Computed values

## melt-quenched amorphous InGaZnO<sub>4</sub> (quench rate 270 K/ps), O atom (neighbours Ga at 1.82 Å (which has 4 O), Ga at 1.88 Å (4 O), In at 2.28 Å (6 O); 2.59 Å from the defect) at an O vacancy (charge 0; the missing O was bonded to 2 In and 1 Ga; nearest metals In at 1.7 Å, In at 2.1 Å, Ga at 2.4 Å, Ga at 3.1 Å and Ga at 3.4 Å)
DFT (r2SCAN) results
remark: not checked against measurements; a learned potential made the glass; the structure isn't a minimum in HSE06; with the core hole its sign may differ
initial-state O 1s core-level shift (CLS) from the mean O binding energy in the defect-free film: 0.60 eV
defect-induced initial-state shift in the O 1s binding energy of the same atom: 0.47 eV